disilicon dinitride oxide (Si2N2O) in Cmc21, orthorhombic, O_{N}, charge 0, spin 1/2, about C1 symmetry, nucleus: N with 3 Si at 1.73 to 1.74 Å, 2.67 Å from the atom with the most spin by r²SCAN on HSE06 geometries (remark: this charge is never the stable one; in a test radical the isotropic part was over 25% off the all-electron value) => a_iso(¹⁴N) 10.1 MHz, nitrogen-14 anisotropic hyperfine parameter (A∥ − a)/2 2.65 MHz
beta-silicon nitride, nearest-neighbor O_{i}–O_{i} pair, charge -1, spin 1/2, about C1 symmetry, nucleus: N with 1 N at 1.36 Å and 2 Si at 1.71 to 2.14 Å, part of the defect and with the most spin by PBEsol on HSE06 geometries => a_iso(¹⁴N) 30.5 MHz, nitrogen-14 anisotropic hyperfine parameter (A∥ − a)/2 32.5 MHz, quadrupolar coupling constant CQ for nitrogen-14 -4.15 MHz, net spin within the atom's Voronoi cell 0.582 electrons
2H-aluminum nitride, Al_{N}, charge +1, spin 3/2, about C3v symmetry, nucleus: N with 4 Al at 1.86 to 1.91 Å, 3.19 Å from the atom with the most spin, mean of 6 alike by r²SCAN on HSE06 geometries (remark: in a test radical the isotropic part was over 25% off the all-electron value) => a_iso(¹⁴N) 5.89 MHz, nitrogen-14 anisotropic hyperfine parameter (A∥ − a)/2 1.10 MHz
wurtzite GaN in P63mc, vacancy of Ga next to a vacancy of N, charge +1, spin 1/2, about C1 symmetry, nucleus: N with 3 Ga at 1.85 to 1.87 Å, 3.45 Å from the atom with the most spin, mean of 2 alike by DD-PBE0 on HSE06 geometries => a_iso(¹⁴N) 4.55 MHz, nitrogen-14 anisotropic hyperfine parameter (A∥ − a)/2 2.04 MHz, quadrupolar coupling constant CQ for nitrogen-14 -1.87 MHz, net spin within the atom's Voronoi cell 0.038 electrons